Computed values

compound, space group, system, method, remark, result
AuGeP2, "I-42d, No. 122", "neutral Ge_P, calculated in a cell of 32 atoms", MS0, -, density of states within about 0.4 eV of the Fermi level 0.380 states/eV per atom
YSbS3, P21/m, "Si substituting for Sb, 1 in 6", DFT-LDA, -, net spin moment of the cell 1 μB; largest spin moment on one atom 0.423 μB
ordered GaSe0.5S0.5, "Pmn21, No. 31", "isolated sheet, 2L", HSE06+D3, -, calculated smallest direct gap 2.713 eV
CsNa5Bi2, P3m1, "neutral Na vacancy (next to 4 Bi, 1 Cs and 6 Na), 32-atom cell", PBEsol+D3, doubtful, net spin moment of the cell 0.000 μB; largest spin moment on one atom 0.000 μB
LaGa4Al, Cmcm, "(110) surface, 4.3 Å film", r²SCAN, -, work function 3.32 eV
CuNiSn6, "R-3, No. 148", -, DFT-LDA, doubtful, density of states within about 0.2 eV of the Fermi level 0.371 states/eV per atom
Sb2ZnZr6 (10-10), "P-62m, No. 189", 6.6-Å-thick slab, r²SCAN, -, surface energy 1.70 J/m2
Y4SiAs2Se, I-4m2, "(100) surface, 5.7 Å film", DFT-LDA, -, density of states within about 0.2 eV of the Fermi level 0.092 states/eV per atom